First-principles data

Crystal & Space group & System & Theory & Remark & Electron effective mass [m₀] & experiment \\
\hline
GaBN2 & P-62m & - & GLLB-SC & - & 0.51 & - \\
SnSi5C6 & Cm & +2.4% biaxial strain in the (001) plane, other dimensions held & DFT-PBE & doubtful & 0.29 & - \\
InScO3 & R32 & - & DFT-PBE & - & 0.34 & - \\
ordered Hf0.5Zr0.5S0.75Se1.25 & P3m1 & +3% biaxial strain in the (0001) plane & DFT (LDA) & doubtful: the gap is so narrow that the bands may be inverted & 0.54 & - \\
CdNa6Br8 & Fm-3m & - & DFT-PBEsol & - & 0.38 & - \\
diindium trioxide & R-3 & +1.8% shear strain between [0001] and [11-20] & BLYP+D3(BJ) & - & 0.14 & unstrained In2O3 (cubic, Ia-3): electron mass 0.3 m_e \\
Mo4SSe7 & Cm & +2.4% biaxial strain in the (100) plane & PBE+D3(BJ) & - & 0.71 & - \\
orthorhombic MgSiN2 & Pna21 & - & DFT (r2SCAN) & - & 0.36 & - \\
cubic calcium titanium trioxide & - & - & DFT (r2SCAN) & - & 0.58 & - \\
ordered In0.5Al0.5N & P3m1 & +1.5% biaxial strain in the (0001) plane, other dimensions held & DFT-PBEsol & - & 0.13 & - \\
In2PI & R3m & at 2 GPa & PBE+D3 & - & 0.35 & - \\
trisodium orthovanadate & I-42m & on the lattice of Ag3VO4 & DFT (r2SCAN) & - & 2.61 & - \\
ordered Sn0.125Ge0.125Si0.75O2 & C2 & - & DFT-PBE & - & 0.79 & - \\
ordered Sn0.5Ge0.5Se0.5S1.5 & P1 & - & DFT-PBE & - & 0.31 & - \\
AlGa2As3 & Imm2 & +2% biaxial strain in the (001) plane, other dimensions held & DFT-PBEsol & - & 0.04 & - \\
ordered ZnGe0.5Si0.5N2 & Pc & - & DFT-PBE & - & 0.25 & - \\
TlAgNiF4 & I4mm & - & DFT-PBE & doubtful & 1.56 & - \\
Sr3PbF8 & C2/m & - & PBE+D3 & - & 0.78 & - \\
NbTaO5 & C2/m & -3.6% uniaxial strain along [010] & DFT-PBEsol & - & 0.67 & - \\
Hf2BiKO6 & Amm2 & at 5 GPa & DFT-PBEsol & - & 1.03 & - \\
KBBF (Be2KBO3F2) & - & -1.5% biaxial strain in the (0001) plane & DFT (r2SCAN) & - & 0.59 & - \\
ordered Ba0.5Sr0.5FCl & Imma & +1% uniaxial strain along [010], other dimensions held & PBE+D3(BJ) & - & 0.57 & - \\
Hf2In2O7 & C2/m & at 6 GPa & rSCAN & - & 0.25 & - \\
MoVNbO8 & Cm & +2% uniaxial strain along [001] & DFT (r2SCAN) & doubtful & 1.30 & - \\
GeSi2O6 & C222 & +3% uniaxial strain along [010] & DFT-PBE & - & 0.54 & - \\
AlGaScN3 & P3m1 & +1.8% shear strain between [1-100] and [11-20] & GLLB-SC & doubtful & 0.54 & - \\
ordered MgGe0.5Si0.5O3 & R3 & - & DFT-PBE & - & 0.39 & - \\
WMo3O12 & - & sheet & DFT (r2SCAN) & - & 0.34 & - \\
C-type scandium sesquioxide & - & - & DFT (r2SCAN) & - & 1.11 & - \\
VNaSeS & P-6m2 & - & DFT (LDA) & doubtful: the gap is so narrow that the bands may be inverted & 0.84 & - \\
PbHgSSe & Pmm2 & - & DFT (r2SCAN) & - & 0.25 & - \\
CaTi2SnO6 & Fm-3m & - & DFT (LDA) & - & 0.54 & - \\